First-principles data

| formula | symmetry | system | functional | remark | result |
|---|---|---|---|---|---|
| hafnium chromium phosphide (HfCrP) | #62 | (001) face, 7.5 Å slab | vdW-DF-cx | - | mean density of states in a window of roughly ±0.2 eV centred on EF 0.722 states/eV per atom; largest single-site spin moment (m_max) 0.010 Bohr magnetons |
| intermetallic Sc4RhAu2Ag | #166 | (11-20) face, 9.4 Å slab | PBEsol | - | mean density of states in a window of roughly ±0.2 eV centred on EF 0.911 states/eV per atom |
| Mg5LaAg4 | P4/mmm | - | OFR2 | - | mean density of states in a window of roughly ±0.2 eV centred on EF 0.496 states/eV per atom |
| Ni2Se3S | C2/m | sheet, 2 layers | rVV10 | - | mean density of states in a window of roughly ±0.2 eV centred on EF 0.546 states/eV per atom |
| strontium platinum indium antimonide (SrPt2InSb) | #11 | (010) face, 6.8 Å slab | HSE06 | - | mean density of states in a window of roughly ±0.2 eV centred on EF 0.505 states/eV per atom |
| intermetallic RuRh5Al6 | #71 | (001) face, 18.9 Å slab | PBEsol | - | mean density of states in a window of roughly ±0.2 eV centred on EF 0.278 states/eV per atom |
| intermetallic Sc4Pt2CuZn | #166 | (11-20) face, 11.5 Å slab | HISS | - | mean density of states in a window of roughly ±0.2 eV centred on EF 0.506 states/eV per atom |
| intermetallic Ag2PdSn | #187 | (11-20) face, 4.5 Å slab | HSE06 | doubtful | mean density of states in a window of roughly ±0.2 eV centred on EF 0.283 states/eV per atom |
| intermetallic W2Co | #140 | (101) face, 3.7 Å slab | r²SCAN | - | mean density of states in a window of roughly ±0.2 eV centred on EF 1.165 states/eV per atom |
| SrLa2Ag | P4mm | (110) surface, 8.0 Å film | r²SCAN | - | mean density of states in a window of roughly ±0.2 eV centred on EF 1.161 states/eV per atom |
| barium manganese nitride (BaMnN3) | #63 | (100) face, 6.2 Å slab | r²SCAN | doubtful: the cells may differ in a second way, such as a distortion that only some of them made, so their differences needn't come from the stated change | mean density of states in a window of roughly ±0.2 eV centred on EF 0.245 states/eV per atom; near-EF spin polarization 26.20 %; largest single-site spin moment (m_max) 2.772 Bohr magnetons |
| In (indium metal) | #176 | (11-20) face, 8.8 Å slab | BLYP | doubtful | mean density of states in a window of roughly ±0.2 eV centred on EF 0.450 states/eV per atom |